{"formula": "V single atom on defective free-standing 1H-TaS2 monolayer with one missing Ta atom", "case": "at its adsorption site", "xc": "rev-vdW-DF2", "electrons lost by V according to Bader charge analysis [e]": 1.37, "Hirshfeld magnetic moment of V [μ_B]": 1.04, "total spin magnetic moment [μ_B]": 1.54, "shortest vanadium–sulfur distance [Å]": 2.41, "shortest vanadium–tantalum distance [Å]": 3.31}
{"formula": "Ge", "sg": "Fd-3m", "case": "V substituting for Ge at an intrinsic stacking fault (ISF) on (111), charge state +1", "xc": "r²SCAN (VASP)", "remark": "the charge may not stay on the guest", "vanadium Bader net charge at the nearest site to the fault plane [e]": 1.0, "distance from V on the site closest to the fault plane to its nearest Ge neighbor [Å]": 2.485, "off-site shift Δr(V) at the site closest to the fault [Å]": 0.04, "QTAIM charge of V at a site remote from the fault [e]": 1.0, "d_min(V–Ge) far from the fault [Å]": 2.468, "V off-site displacement (far from the fault plane) [Å]": 0.00}
{"formula": "V-for-Ru substitution in amorphous Ru50Ta50", "case": "averaged over the different sites", "xc": "DFT (r2SCAN)", "remark": "a learned potential made the glass", "electrons lost by V according to Bader charge analysis [e]": 0.78, "V Bader volume [Å3]": 10.6, "local magnetic moment of V [μ_B]": 0.3, "shortest interatomic distance from V [Å]": 2.38}
{"formula": "one V atom on free-standing graphene with a divacancy whose 4 rim atoms are replaced by N", "case": "where it lands", "xc": "r²SCAN+rVV10", "electrons lost by V according to Bader charge analysis [e]": 1.51, "Hirshfeld magnetic moment of V [μ_B]": 2.43, "total spin magnetic moment [μ_B]": 3, "shortest vanadium–nitrogen distance [Å]": 1.97}
{"formula": "Si2Ti", "sg": "Fddd", "case": "V replacing Ti at a stacking fault with (001) fault plane, 1/4[110] translation, with b the shortest axis and c the longest", "xc": "DFT (r2SCAN)", "vanadium Bader net charge at the nearest site to the fault plane [e]": 0.90, "distance between vanadium and its closest atom, for V on the site nearest the fault plane [Å]": 2.511, "QTAIM charge of V at a site remote from the fault [e]": 0.90, "shortest interatomic distance to V at a site far from the fault [Å]": 2.508, "V_rel (far from the fault) [Å3]": -4.9}
{"formula": "Ru", "sg": "P63/mmc", "case": "V on Ru's site at the top of the slip by 1/3[1-100] on (0001)", "xc": "DFT (r2SCAN)", "vanadium Bader net charge at the nearest site to the fault plane [e]": 1.15, "distance between vanadium and its closest atom, for V on the site nearest the fault plane [Å]": 2.616, "QTAIM charge of V at a site remote from the fault [e]": 1.17, "shortest interatomic distance to V at a site far from the fault [Å]": 2.624, "V_rel (far from the fault) [Å3]": -0.4}
{"formula": "one V atom on free-standing monolayer 1H-WS2 with one W vacancy", "case": "where it lands", "xc": "r²SCAN+rVV10", "electrons lost by V according to Bader charge analysis [e]": 1.32, "Hirshfeld magnetic moment of V [μ_B]": 2.28, "total spin magnetic moment [μ_B]": 1, "shortest vanadium–sulfur distance [Å]": 2.22}
{"formula": "hydroxylated α-cristobalite SiO2(101) (single silanols, 4.9 OH/nm²)", "case": "V atom (in Cl2OV; bonded to O and 2 Cl, and to O of the surface) of the adsorbed product of the step O-H* + VOCl3 → O-VOCl2* + HCl, areal coverage of 0.61 per square nanometer", "xc": "r²SCAN on r²SCAN+rVV10 geometries", "remark": "the product may have lower forms", "Bader charge on V in the ground state [e]": 2.07}